Simulation summary

| compound | space group | case | theory | remark | number of unpaired spins in charge state +5 | number of unpaired spins in charge state +3 | number of unpaired spins in charge state +2 | number of unpaired spins in charge state +1 | local magnetic moment on the Fe atom in charge state +5, within its PAW sphere [μB] | local magnetic moment on the Fe atom in charge state +3, within its PAW sphere [μB] |
|---|---|---|---|---|---|---|---|---|---|---|
| ceria (CeO2) | Fm-3m | interstitial Fe | r2SCAN | a lower state may be missing | 3 | 1 | 4 | 3 | 2.35 | 1.00 |